Simulation summary

According to HSE06+D3(BJ), a 2D form of ZrSeTe [P21/m] (layer count 2) has a computed bandgap energy of 0.3 eV.
According to r²SCAN+D3(BJ), Rh5Ge2Si [Pbam] has a computed bandgap energy of 0.0 eV.
At the r²SCAN+D3(BJ)-ATM+SOC level, the (311) surface of L12 Pt3Sn [Pm-3m] (7.2 Å film) shows a computed bandgap energy of 0.0 eV.
At the PBEsol+DMFT level, the (010) face of Cr5V [Cmmm] (12.0 Å thick film) shows a computed bandgap energy of 0.0 eV.
According to HSE12, Hg4S3Te [Pmn21] has a computed bandgap energy of 0.5 eV.
According to HSE12, the (001) surface of BaSn2O3 [Imma] (5.1 Å film) has a computed bandgap energy of 2.4 eV.
At the DFT-PBEsol level, Zn2SeTe [I-42d] shows a computed bandgap energy of 1.2 eV. Experiment gives ZnSe0.5Te0.5 (alloy, F-43m) a band gap of 2.3 eV.
According to r²SCAN+D3(BJ), a 2D form of PtHfSe3Te [Cm] (layer count 2) (remark: doubtful: the gap is so narrow that the bands may be crossed or inverted) has a computed bandgap energy of 0.0 eV.
According to hybrid DFT (HSE06), the (110) face of TaTi [P4/mmm] (8.2 Å thick film) has a computed bandgap energy of 0.0 eV.
At the hybrid DFT (HSE06) level, Ba3In2As4 [C2/m] shows a computed bandgap energy of 0.6 eV.
At the DFT (r2SCAN) level, Nb2AlZrC3 [Cm] shows a computed bandgap energy of 0.0 eV.
According to HISS+SOC, the (100) face of SnCs2Cl3Br [I4mm] (13.7 Å thick film) has a computed bandgap energy of 2.7 eV.
According to DFT-PBEsol, the (11-20) face of BiIn3Au3Sb2 [P3m1] (9.3 Å thick film) has a computed bandgap energy of 0.0 eV.
According to WC, the (0001) face of Ru3Cr [P63/mmc] (6.3 Å thick film) has a computed bandgap energy of 0.0 eV.
According to HISS, the (110) face of Ga3ZnCo4 [P4/mmm] (6.0 Å thick film) has a computed bandgap energy of 0.0 eV.
According to SOGGA, the (010) surface of Sr2LuNbO6 [P21/c] (11.6 Å film) has a computed bandgap energy of 3.0 eV.
According to HISS+SOC, GaAlPt3Ag [Pmc21] has a computed bandgap energy of 0.0 eV.
According to HSE12s, Zr4AsS5 [C2/m] has a computed bandgap energy of 0.0 eV.
At the TM level, a film with its surfaces parallel to the (0001) planes of PdCo3 (slab thickness of about 8 Å) shows a computed bandgap energy of 0.0 eV.
At the hybrid DFT (HSE06) level, the (110) face of Ag3RuSc4 [P4/mmm] (6.9 Å thick film) shows a computed bandgap energy of 0.0 eV.
At the DFT (r2SCAN) level, PbI2 [P3m1] shows a computed bandgap energy of 2.6 eV. When PbI2 (2H, P-3m1) is measured, the band gap is 2.55 eV (single crystal, 4.5 K, extrapolated from n = 2, 3 exciton lines, E perpendicular to c, exciton series limit).
At the MS0 level, the (110) face of RuMo2V3 [P4/mmm] (6.4 Å thick film) shows a computed bandgap energy of 0.0 eV.
According to DFT (LDA), the (11-20) surface of B4P3As [P3m1] (6.5 Å film) has a computed bandgap energy of 1.2 eV.
According to rVV10, a 2D form of RhTeBr [P3m1] (layer count 3) has a computed bandgap energy of 0.0 eV.
According to HISS+SOC, 1T-ZrS2 has a computed bandgap energy of 2.0 eV. Measurements on ZrS2 (P-3m1) find a band gap of 1.68 eV (n-type).
According to hybrid DFT (HSE06), the (001) face of Fe4HfGe6 [I-42m] (13.0 Å thick film) has a computed bandgap energy of 0.6 eV.
At the GW (G₀W₀@r²SCAN) level, CaSrGe4O10 [P1] shows a computed bandgap energy of 5.0 eV.
According to hybrid DFT (HSE06), the (001) face of InCaSrN [Cmcm] (4.9 Å thick film) (remark: doubtful) has a computed bandgap energy of 0.3 eV.
According to hybrid DFT (HSE06), the (001) face of AuTi2 [I4/mmm] (5.6 Å thick film) has a computed bandgap energy of 0.0 eV.
According to DFT-PBEsol, hcp Pd has a computed bandgap energy of 0.0 eV. In the lab, Pd (phase not stated) shows a band gap of 0 eV (a metal, no gap).
At the WC level, Co5RhMoW [Amm2] shows a computed bandgap energy of 0.0 eV.
According to HISS, the (010) surface of SrAg2Te2 [C2/c] (8.8 Å film) has a computed bandgap energy of 2.1 eV.